Simulation summary

HSE06@PBE run on tetragonal ZnF2 (001), film thickness 4.7 Å finished: ionization potential (IP) = 9.7 eV
WC run on MnP-type PdSi (010), film thickness 6.9 Å (remark: doubtful: it includes the strain energy of another functional's geometry) finished: surface energy = 1.5 J/m^2
PBE0@PBE run on As1 Ir2 S2 Sb1 (001) (P2_1), film thickness 11.8 Å finished: calculated E_gap = 1.6 eV
PW91 run on ordered Sn0.5Si0.5O2 (010) (Cmmm), film thickness 12.8 Å finished: ionization potential (IP) = 7.3 eV
PBE run on ordered Hf0.75Zr0.25N (100) (Imm2), film thickness 6.3 Å finished: workfunction = 3.9 eV
PBE run on ordered Ge0.25Si0.75O2 (Immm), Ag_Si defect (site 2 of 2), substitution level 1/9 (remark: doubtful) finished: total spin moment per cell = 0.500 Bohr magnetons, highest spin moment of any atom = 0.193 Bohr magnetons
r2SCAN run on ordered PtGe0.375Si0.625 (Pm), neutral v_Ge defect (next to 1 Ge, 6 Pt and 1 Si), 32 atoms per supercell finished: mean outward displacement of first-shell atoms from the defect site = -0.038 angstrom, maximum host-atom displacement Δr_max = 0.211 angstrom
PBEsol run on ordered Sn0.25Ge0.75 (001) (C2/m), 21.5-Å-thick slab passivated with hydrogen finished: E_surf with the bulk solid and H2 molecules as reference states = 0.601 J/m^2
PBE0@PBE run on zinc-blende CdSe (F-43m) finished: calculated E_gap = 2.1 eV; vs experiment: band gap = 1.7 eV (zincblende, 300 K)
rev-vdW-DF2 run on C2 Co1 N2 S2 (C2/m), ultrathin sheet, 2-layer stack finished: cleavage energy E_cl = 0.3 J/m^2
PBE run on Co1 Ni1 Si1 Sn1 (110) (P4mm), film thickness 4.5 Å finished: D(E) averaged from about 0.2 eV below to about 0.2 eV above E_F = 0.917 states/eV per atom
r2SCAN run on ordered Ga0.75Al0.25As (11-20) (R3m), film thickness 8.0 Å finished: ionization potential (IP) = 5.3 eV
r2SCAN run on N1 Na1 O2 (010) (Imm2), film thickness 8.1 Å finished: EA = 4.4 eV
LAK run on WMoTe4, sheet finished: EA = 3.4 eV
PBEsol run on Cr1 N2 Ti1 (110) (P4/mmm), film thickness 4.2 Å finished: magnetization M = 0.5 μB per atom
PBE run on Bi1 Ga1 (P4/nmm) finished: V/N = 28 A^3/atom
PBEsol run on rock-salt LiCl (110) (Fm-3m), film thickness 12.6 Å finished: ionization potential (IP) = 6.7 eV
PBEsol run on Al2 Cd1, (100)-oriented film, approx. thickness: 7 Å, orientation: {110} (parent cubic basis) finished: unit-cell parameter a = 4.171 angstrom, unit-cell parameter b = 9.150 angstrom, mean NN distance = 2.770 angstrom, distance between the outermost atomic planes = 5.796 angstrom
PBE+D3(BJ) run on Cl1 Hf1 Sb1 (P3m1) finished: formation energy from the elements = -0.9 eV per atom
MS2 run on Na1 O3 Ta1 (100) (Cmcm), film thickness 7.2 Å (remark: doubtful: it includes the strain energy of another functional's geometry) finished: surface energy = 0.3 J/m^2
HSE06 run on Ca1 F2 (111) (Fm-3m), film thickness 12.5 Å finished: calculated E_gap = 8.6 eV; vs experiment: bulk Ca1 F2 (Fm-3m): band gap = 12.2 eV
PBEsol run on ordered Mg0.5Cd0.5O (P4/mmm) finished: formation energy referenced to the Fm-3m phases of MgO and CdO = 137.7 meV/atom
r2SCAN run on TiPt3Si4 (Pm), Ge substituting for Si (site 1 of 4), 1 in 16 finished: substitution energy E_sub = 0.3 eV
HSE06@PBE run on rutile-type SiO2 (110), film thickness 9.0 Å finished: EA = 3.6 eV; vs experiment: SiO2 (amorphous): electron affinity = 0.9 eV (298 K)
optB86b-vdW run on Cd1 Pb1 Te2 (11-20) (R-3m), film thickness 8.8 Å finished: ionization potential (IP) = 4.9 eV
LDA run on Al1 B1 N1 Sb1 (11-20) (R3m), film thickness 5.1 Å finished: D(E) averaged from about 0.2 eV below to about 0.2 eV above E_F = 0.233 states/eV per atom
PBE run on YScInN3 (I4mm), (110) surface, 9.4 Å film finished: ionization potential (IP) = 3.7 eV
PBE+D3(BJ) run on trigonal Se (P3_221), neutral v_Se defect, 27 atoms per supercell finished: mean outward displacement of first-shell atoms from the defect site = -0.233 angstrom, maximum host-atom displacement Δr_max = 0.256 angstrom
PBEsol run on Al1 B1 N2 (Cm) finished: average ε_∞ = 4.788, directionally averaged long-wavelength refractive index = 2.188
PBEsol run on N2 Ta1 V1 (P-6m2) finished: VRH shear modulus G = 256.1 GPa, Hill-averaged Young's modulus = 619.6 GPa, elastic constant C11 = 651.7 GPa, elastic constant C12 = 203.3 GPa, elastic constant C13 = 153.5 GPa, elastic constant C33 = 894.6 GPa
PBE run on As1 I1 Mg2 (11-20) (R3m), film thickness 6.6 Å (remark: doubtful: the cell's symmetry or starting geometry may have kept it from a lower structure) finished: surface energy = 0.3 J/m^2
EAM (force field) run on Ta3MoCo2 (Fmm2), (110) surface, 8.6 Å film finished: surface energy = 2.2 J/m^2